Simulation summary

Within r²SCAN, boron monophosphide (BP) (space group F-43m) (sheared along [1-10] on (111), cell otherwise free to relax) (remark: not checked against measurements) is found to have a shear strain (engineering) at peak stress of 31.5 %. Within GGA-PBEsol, chromium disilicide (CrSi2) (space group P6_222) (C40, [1-100](11-21) shear, all other σ_ij = 0) (remark: not checked against measurements) is found to have a shear strain (engineering) at peak stress of 21 %. Within r²SCAN, carborundum (SiC) (space group P6_3mc) (wurtzite, (0001)[1-100] shear, all other stress components relaxed) (remark: not checked against measurements) is found to have a shear strain (engineering) at peak stress of 31.5 %.